Computed values

1. a-InGaZnO4 obtained at a quenching rate of 3 K ps⁻¹, O atom (bonded to 1 In and 3 Zn at 1.97 to 2.08 Å), defect-free, quenched sample 6: LAK on r²SCAN geometries (remark: such values missed their lab check; a learned potential made the glass) C_Q(¹⁷O) -2.48 MHz
2. zinc-blende GaAs (space group F-43m), Ga on As's site next to O on As's site, in its lowest form at each charge: DD-r²SCAN lowest eigenvalue of the elastic dipole tensor in charge state 0 (positive for lattice expansion) -11.3 eV, second-largest principal component of the elastic dipole tensor for charge state 0 (positive if the defect expands the lattice) -7.8 eV, largest principal value of the elastic dipole tensor in charge state 0 (positive for lattice expansion) 5.5 eV
3. combined attack of HF and H3O⁺ on a GeH3-SiH3 cluster representing SiGe with Ge–Si bond rupture in aqueous medium, 3 further explicit waters, etchant at 1 mol/L, its parts already together, direct path with no adduct: r²SCAN-D4/SMD//B3LYP-D4 (remark: this method missed its lab check; ωB97M-V's barriers for Ge and SiGe are far above those from measured etch rates) Gibbs free energy barrier at 25 °C (largest rise from the reactants or any preceding minimum) 182.5 kJ mol⁻¹, log10 of the Eyring rate constant per bond (s⁻¹) at 25 °C and 1 M preassociated etchant -19.2
4. gaseous V(HCOO)Cl3: ωB97X-D3(BJ) dipole moment μ 2.78 D
5. clean (111) surface of silver, O atom (in ClMoO2; bonded to Mo) of the adsorbed product of the step MoO2Cl2 → MoO2Cl* + Cl*, coverage 0.87 per nm²: r²SCAN+rVV10 (remark: the product may have lower forms) oxygen–molybdenum bond length 1.71 Å, Δz above the uppermost heavy atom of the adsorbate-free surface 2.6 Å
6. organosilicate glass (SiCOH) with one methyl group to three Si (modelled as Si30C10O55H30), reaction Si-O + CH3OH → Si-OCH3 + H-O of one molecule with one Si-O bond, at one 1.63 Å bond picked for a low product, with the attacked Si bonded to 3 O and 1 C, and the leaving O to 2 Si at an angle of 151° to the bond, with the molecule beside it, before it reacts: r²SCAN+rVV10 (remark: the glass is a bond-switching model) distance of the departing oxygen atom from the attacked silicon atom 1.65 Å, d(Si–O) between the attacked atom and the O from the molecule 3.48 Å, O(molecule)–H(transferred) distance 0.97 Å, leaving O–transferred H separation 1.93 Å
7. gaseous Ta(C2H5)2(CH3)3: ωB97X-D3(BJ) dipole moment μ 2.24 D
8. cubic MgO (magnesia) (space group Fm-3m), Li substitutional on Mg complexed with an Al substitutional on Mg, in its lowest form at each charge: HSEsol (remark: not checked against measurements) (+/0) defect level above the top of the valence band 0.01 eV, pressure dependence of the (+1/0) level above EV, d(ET − EV)/dP -7 meV/GPa, pressure coefficient of EC − ε(+1/0) 71 meV/GPa
9. rhombohedral barium titanium oxide, Be substitutional on Ba: r²SCAN with HSE06 band edges lower limit of the stable charge states 0.00 e
10. clean RuO2(110) surface, ordered monolayer of the alcohol C8H18O (R-OH → RO* + H*, R = octyl, H* on a surface anion), 5.1 molecules per nm², 2 per cell: r²SCAN+rVV10 on rev-vdW-DF2 geometries (remark: not checked against measurements; r2SCAN+rVV10's magnetism here may be an artefact) surface work function prior to functionalisation 5.61 eV
11. bare silicon (111) in the adatom and rest-atom (2×2) reconstruction, C atom (bonded to H and 2 C, and to Si of the surface) of intact adsorbed pyridine, coverage 0.65 per nm²: HSE06 ΔSCF on r²SCAN+rVV10 geometries (remark: the real surface's full reconstruction is left out) C 1s core ionization energy (relative to the vacuum level of the surface with no adsorbate, calibrated using one experimental peak) 289.11 eV
12. Fe interstitial in a-HfO2, mean over cells' lowest sites: PBEsol on r²SCAN geometries (remark: not checked against measurements; a learned potential made the glass; this method may prefer other sites) (3+/2+) defect level above the top of the valence band 1.34 eV, (2+/+) defect level above the top of the valence band 2.39 eV
13. alpha-quartz SiO2 (space group P3221), F on O's site next to Mg on Si's site, net spin 1 μB at charge +2 and 0 μB at charge +1: DFT-r2SCAN (remark: it has rearranged away from the named sites; the spin is unsure; one charge would lose its carrier to a band) configuration coordinate displacement ΔQ for the +2/+1 transition 2.43 amu^½ Å, maximum ionic displacement between the +2 and +1 charge states 0.26 Å
14. 2H-aluminium nitride, vanadium substitutional on Al, charge +1, spin 1/2, about Cs symmetry, nucleus: Al with 4 N at 1.88 to 1.92 Å, 3.12 Å from the atom with the most spin: PBEsol on HSE06 geometries (remark: not a gapped ground state in this method; sensitive to the k-mesh; rough, as it's sensitive to the k-mesh; the isotropic part lacks core polarization) ²⁷Al isotropic hyperfine coupling constant 4.60 MHz, b(²⁷Al) = (A∥ − A_iso)/2 0.51 MHz
15. near-interface C_Si defect in SiO2/4H-SiC(1-100), 0.3 Å into the 4H-SiC from interface 2, at a site bonded to 3 C + 1 O: DFT-HSE06 (remark: one site in one model; a metastable level; this method missed its lab check; includes rebonding) ε_vert(+1 → 0) − E_VBM of 4H-SiC 1.66 eV, E(q = 0, geometry of q = +1) − E(q = 0, relaxed geometry) 1.48 eV, configuration coordinate displacement ΔQ for the +1/0 transition 5.0 amu^½ Å
16. a-InZnO (In:Zn = 1:5), O atom (bonded to 1 In and 3 Zn; 3.15 Å from the defect) at an O vacancy (charge +2; the missing O was bonded to 4 Zn; nearest metals Zn at 2.0 Å, Zn at 2.1 Å, Zn at 2.3 Å, Zn at 2.5 Å and Zn at 3.3 Å): DFT-r2SCAN (remark: such values missed their lab check; a learned potential made the glass; includes a lasting rearrangement of the glass) C_Q(¹⁷O) -1.95 MHz, electric-field-gradient (EFG) asymmetry η 0.55